DFT results

| Formula | Space group | System | Method | Remark | Result |
|---|---|---|---|---|---|
| tetragonal In$_2$Pd | I4/mcm | - | OFR2 | - | formation energy -0.42 eV per atom |
| rhombohedral ordered Mg$_{0.2}$Zn$_{0.8}$S$_{0.6}$Te$_{0.4}$(11$\bar{2}$0) | R3m | 6.0 Å thick film | hybrid DFT (HSE06) | - | calculated smallest direct gap 3.095 eV |
| MnRhAs | P63mc | (11-20) surface, 4.0 Å film | DFT-PBEsol | - | density of states within about 0.2 eV of the Fermi level 0.813 states/eV per atom; spin polarisation near the Fermi level -14.39 %; largest spin moment on one atom 3.816 μB |
| monoclinic O$_4$TaV | C2/m | neutral vanadium-site vacancy, supercell size: 36 atoms | r2SCAN+D3(BJ)-ATM | - | net spin moment of the cell 7 μB; largest spin moment on one atom 1.541 μB |
| Zr2Ti3V3N4 | Pm | B substituting for N (next to 2 Ti and 4 V), 1 in 8 | DFT (r2SCAN) | - | density of states within about 0.4 eV of the Fermi level 0.589 states/eV per atom |
| rhombohedral elemental bismuth | - | substitutional K, 1/32 substitution | DFT (r2SCAN) | - | lattice constant a 4.499 Å; lattice constant c 12.68 Å; mean distance from the doped site to its 6 nearest neighbours 3.494 Å; change in volume per atom 0.711 % |
| ScHf2N3 | P-3m1 | (10-10) surface, 11.0 Å film | r2SCAN+SOC | - | density of states within about 0.2 eV of the Fermi level 0.260 states/eV per atom |
| Tl2SnF2Cl4 | C2/m | Hg substituting for Tl, 1 in 8 | DFT-PBEsol | - | net spin moment of the cell 0.999 μB; largest spin moment on one atom 0.366 μB |
| Mg$_2$Pd$_4$Sn$_3$ | - | film with its surfaces parallel to the (001) planes, ~9 Å thick ({0001} of the parent hexagonal lattice) | PBEsol+DMFT | - | largest lasting moment of a d shell in the paramagnet 0.018 μB; largest instantaneous moment of a d shell 0.617 μB; mass enhancement of the quasiparticles 1.006 |
| NbHfO4 | #113 | substitutional P impurity at the O site (next to 2 Hf and 1 Nb), on 1 of 16 sublattice sites | AM05 | - | density of states within about 0.4 eV of the Fermi level 0.390 states/eV per atom |
| Sr3Pt4Al4 | I-42m | Ge substituting for Al, 1 in 12 | mBEEF | - | density of states within about 0.4 eV of the Fermi level 0.423 states/eV per atom |
| rhombohedral H$_6$RhY | R$\bar{3}$m | Ba dopant on an Y site, 1/4 substitution | DFT-PBEsol | - | lattice constant a 4.503 Å; lattice constant c 11.52 Å; mean distance from the doped site to its 12 nearest neighbours 2.601 Å; change in volume per atom 6.922 % |
| Ag2SiSe3 | Cmc21 | - | hybrid DFT (HSE06) | - | formation energy -0.36 eV per atom |
| orthorhombic dicalcium stannate (Ca$_2$SnO$_4$) | Pbam | B dopant on a Sn site, 1/4 substitution | r2SCAN+D3(BJ) | - | net spin moment of the cell 1 μB; largest spin moment on one atom 0.482 μB |
| monoclinic ordered Hf$_{0.5}$Ti$_{0.5}$V$_5$ | C2/m | - | LDA (VWN) | - | density of states within about 0.4 eV of the Fermi level 1.610 states/eV per atom |
| B1 titanium(IV) carbide | - | Pd dopant on a Ti site, 1/16 substitution | hybrid DFT (HSE06) | - | density of states within about 0.4 eV of the Fermi level 0.092 states/eV per atom |
| orthorhombic FeSiTa(100) | Pnma | 9.2 Å thick film | hybrid DFT (HSE06) | doubtful: it includes the strain energy of another functional's geometry | surface energy 2.07 J/m² |
| AlNbO4 | P2/c | (001) surface, 12.2 Å film | MACE-MPA-0+D3(BJ) (machine-learned potential) | - | surface energy 1.45 J/m² |
| tetragonal Al$_2$CaZn$_4$(101) | I4/mmm | 12.3 Å thick film | DFT-PBEsol | - | calculated band gap 0.00 eV |
| cubic Ba$_2$H$_6$Os(111) | Fm$\bar{3}$m | 4.6 Å thick film | hybrid DFT (HSE06) | - | surface energy 0.40 J/m² |
| tetragonal LaO$_2$SbY | I4mm | N dopant on an O site, 1/10 substitution | DFT-PBEsol | - | substitution energy 4.37 eV |
| hexagonal Ga$_3$PdSc$_2$ | P6$_3$/mmc | - | DFT-PBEsol | - | density of states within about 0.4 eV of the Fermi level 0.784 states/eV per atom |
| tetragonal MoNb$_8$(100) | I4/mmm | 9.8 Å thick film | PET-MAD-S 1.6 (machine-learned potential) | - | surface energy 2.54 J/m² |
| trigonal Cu$_2$InLaO$_4$ | P$\bar{3}$m1 | - | hybrid DFT (HSE06) | - | calculated widest gap near the Fermi level 1.609 eV; calculated gap between filled and empty levels 1.609 eV |